Simulation summary

Compound  Symmetry  System  Theory  Remark  Result
low-density non-crystalline InGaZnO4 (mass density 5.53 g/cm³)  -  O atom (neighbours Ga at 1.88 Å (which has 4 O), In at 2.12 Å (5 O), In at 2.20 Å (6 O); 3.09 Å from the defect) at an O vacancy holding one H (charge -1; as H on metal; the missing O was bonded to 1 In and 2 Ga; nearest metals Ga at 1.6 Å, In at 2.3 Å, Ga at 2.6 Å, Zn at 3.5 Å and Ga at 3.5 Å)  LAK ΔSCF on r2SCAN geometries  not checked against measurements; a learned potential made the glass; metals trap two of the electrons, and in HSE06 such forms are almost never as stable as charge +1; includes a lasting rearrangement of the glass; without the cell's charged background, about 0.2 eV higher per unit of positive charge  E_B(O 1s) − ⟨E_B(O 1s, defect-free film)⟩ -0.05 eV
beta-Ga2O3  -  tin–vacancy defect pair (Sn_Ga–V_O), charge +1, on the O site with 3 Ga at 1.84 to 1.94 Å and the Ga site with 4 O at 1.84 to 1.87 Å, atom: O with 2 Ga at 1.84 to 1.94 Å and 1 Sn at 2.05 Å, 2.0 Å from the defect  PBEsol ΔSCF on r2SCAN geometries  such values missed their lab check  O 1s binding energy shift with respect to the corresponding site in the pristine bulk -0.07 eV; O 1s core-level shift with respect to the site-averaged pristine bulk value 0.04 eV
amorphous layers of HfO2 and SiO2 between TiN(001) contacts with 1.7 × 10¹⁴ cm⁻² of additional oxygen  -  O atom (bonded to 1 Al at 1.89 Å, 2 Hf at 2.07 to 2.16 Å and 1 Ti at 2.22 Å; bonded to the added Al; 2.1 Å into the amorphous HfO2 from the electrode's outer plane) at Al on N's site (2.3 Å into the amorphous HfO2 from the electrode's outer plane) in a stack  LAK ΔSCF on r2SCAN geometries  atoms' shifts narrowly missed their lab check; one small model of the interface; includes a wider rearrangement of the stack; atoms move off their sites; the shift's zero is unsure by a few tenths of an eV  O 1s core-level shift relative to the mean binding energy 3 to 5.5 Å from the metal in defect-free amorphous HfO2 0.50 eV
amorphous In-Ga-Zn oxide (In:Ga:Zn = 1:3:2)  -  O atom (of a hydroxyl; neighbours Ga at 1.88 Å (which has 4 O), In at 2.14 Å (5 O); H at 1.007 Å; 1.01 Å from the defect) at interstitial H (charge +1; as a hydroxyl; nearest metals Ga at 2.4 Å, In at 2.7 Å, In at 2.7 Å, Ga at 3.0 Å and Zn at 3.3 Å)  r2SCAN ΔSCF  a learned potential made the glass; without the cell's charged background, about 0.2 eV higher per unit of positive charge  E_B(O 1s) − ⟨E_B(O 1s, defect-free film)⟩ 1.23 eV
a-InGaZnO (In:Ga:Zn = 2:1:3)  -  O atom (neighbours Ga at 1.85 Å (which has 4 O), Ga at 1.86 Å (5 O), Zn at 1.91 Å (4 O)), melt-quench model no. 1, without defects  HSE06 ΔSCF on r2SCAN geometries  not checked against measurements; a learned potential made the glass  E_B(O 1s) − ⟨E_B(O 1s, defect-free film)⟩ 0.55 eV
non-crystalline SiO2 on top of a single MoS2 monolayer  -  O atom (bonded to 2 Si at 1.62 to 1.63 Å with an angle of 124°; 6.4 Å into the amorphous SiO2 from the interface) in a stack  PBEsol ΔSCF on HSE06+D3(BJ) geometries  atoms' shifts narrowly missed their lab check; one small model of the interface  ΔBE(O 1s) vs. the amorphous SiO2 interior mean -0.06 eV; initial-state O 1s core-level shift with respect to the average line position inside the a-SiO2 -0.08 eV; final-state contribution to the O 1s core-level shift relative to the mean line inside the amorphous SiO2 0.02 eV
a-InGaZnO (In:Ga:Zn = 2:2:1)  -  O atom (neighbours Zn at 2.05 Å (which has 4 O), In at 2.14 Å (6 O), In at 2.15 Å (5 O), In at 2.18 Å (6 O)), melt-quench model no. 8, without defects  LAK ΔSCF on r2SCAN geometries  not checked against measurements; a learned potential made the glass  E_B(O 1s) − ⟨E_B(O 1s, defect-free film)⟩ -0.16 eV
amorphous In-Ga-Zn oxide (In:Ga:Zn = 1:4:1)  -  O atom (neighbours Ga at 1.83 Å (which has 5 O), Ga at 1.86 Å (4 O), Zn at 2.06 Å (5 O)), defect-free, quenched sample 1  r2SCAN ΔSCF  not checked against measurements; a learned potential made the glass  E_B(O 1s) − ⟨E_B(O 1s, defect-free film)⟩ -0.25 eV
TiN(001)/amorphous HfO2/TiN(001)  -  added O atom (bonded to 5 Ti at 2.05 to 2.26 Å; in the electrode's outer plane) at O on N's site (in the electrode's outer plane) in a stack  LAK ΔSCF on r2SCAN geometries  atoms' shifts narrowly missed their lab check; one small model of the interface; the stack has a lower, rebuilt form; the shift's zero is unsure by a few tenths of an eV  O 1s core-level shift relative to the mean binding energy 3 to 5.5 Å from the metal in defect-free amorphous HfO2 -0.72 eV
HfO2 on In3GaZn2O8 (both amorphous)  -  O atom (bonded to 3 Hf at 2.08 to 2.17 Å; 0.8 Å into the amorphous HfO2 from the interface) in a stack  PBEsol ΔSCF on HSE06 geometries  atoms' shifts narrowly missed their lab check; one small model of the interface; includes this model's interface dipole  ΔBE(O 1s) vs. the amorphous In3GaZn2O8 interior mean -0.05 eV; initial-state O 1s core-level shift with respect to the average line position inside the a-In3GaZn2O8 -0.18 eV; final-state contribution to the O 1s core-level shift relative to the mean line inside the amorphous In3GaZn2O8 0.13 eV
amorphous Ga-Zn oxide (Ga:Zn = 5:1)  -  O atom (neighbours Ga at 1.87 Å (which has 4 O), Ga at 1.91 Å (4 O), Ga at 1.93 Å (4 O); 1.81 Å from the defect) at an O vacancy (charge +2; the missing O was bonded to 2 Ga and 2 Zn; nearest metals Ga at 2.2 Å, Ga at 2.4 Å, Zn at 2.5 Å, Zn at 2.7 Å and Ga at 3.0 Å)  r2SCAN ΔSCF  not checked against measurements; a learned potential made the glass; includes a lasting rearrangement of the glass; without the cell's charged background, about 0.2 eV higher per unit of positive charge  E_B(O 1s) − ⟨E_B(O 1s, defect-free film)⟩ 1.64 eV
(001)-oriented monoclinic HfO2 on amorphous SiO2  -  O atom (bonded to 3 Si at 1.77 to 1.81 Å; 4.0 Å from the defect's centre; 4.0 Å into the amorphous SiO2 from the interface) at an O vacancy (charge +2; 3.5 Å into the amorphous SiO2 from the interface) in a stack  PBEsol ΔSCF on HSE06 geometries  atoms' shifts narrowly missed their lab check; one small model of the interface; includes a wider rearrangement of the stack; atoms move off their sites; includes this model's interface dipole; not converged with the cell's size  O 1s XPS chemical shift from the mean line inside the monoclinic HfO2 layer of the defect-free stack 4.10 eV; O 1s initial-state BE shift relative to the average for atoms inside pristine monoclinic HfO2 2.87 eV
a-InGaZnO (In:Ga:Zn = 3:1:2)  -  O atom (neighbours Zn at 1.86 Å (which has 4 O), Zn at 1.90 Å (4 O), In at 2.07 Å (5 O); 3.94 Å from the defect) at an O vacancy holding two H (charge 0; as two H on metals; the missing O was bonded to 1 In, 1 Ga and 2 Zn; nearest metals Zn at 1.9 Å, Ga at 1.9 Å, Zn at 2.2 Å, In at 2.8 Å and Ga at 3.4 Å)  r2SCAN ΔSCF  not checked against measurements; a learned potential made the glass  E_B(O 1s) − ⟨E_B(O 1s, defect-free film)⟩ -0.54 eV
a-InGaZnO (In:Ga:Zn = 3:1:1)  -  O atom (neighbours Ga at 1.82 Å (which has 5 O), Zn at 1.93 Å (4 O), In at 2.11 Å (5 O); 2.78 Å from the defect) at an O vacancy (charge +2; the missing O was bonded to 2 In and 1 Zn; nearest metals In at 2.6 Å, In at 2.6 Å, Zn at 2.9 Å, Ga at 3.1 Å and In at 3.5 Å)  r2SCAN ΔSCF  not checked against measurements; a learned potential made the glass; includes a lasting rearrangement of the glass; without the cell's charged background, about 0.2 eV higher per unit of positive charge  E_B(O 1s) − ⟨E_B(O 1s, defect-free film)⟩ -0.32 eV
alpha-quartz SiO2  P3221  fluorine–zirconium defect pair (F_O–Zr_Si), charge +1, atom: O with 1 Si at 1.62 Å and 1 Zr at 1.90 Å, 1.9 Å from the defect  PBEsol ΔSCF on r2SCAN geometries  such values missed their lab check  O 1s XPS chemical shift relative to the defect-free host -0.06 eV
SiO2 layer on the (110) surface of silicon  -  O atom (bonded to 2 Si at 1.62 to 1.66 Å with an angle of 142°; 3.3 Å from the defect's centre; 0.9 Å into the amorphous SiO2 from the interface) at a Si dangling bond (backed by three Si, a centre of the Pb family) (charge 0; spin moment 1 μB; 0.8 Å into the Si from the interface) in a stack  r2SCAN ΔSCF on HSE06 geometries  atoms' shifts narrowly missed their lab check; one small model of the interface; the mean of any spin-split line  O 1s chemical shift from the average binding energy in the bulk-like region of the amorphous SiO2 in the absence of the defect -0.89 eV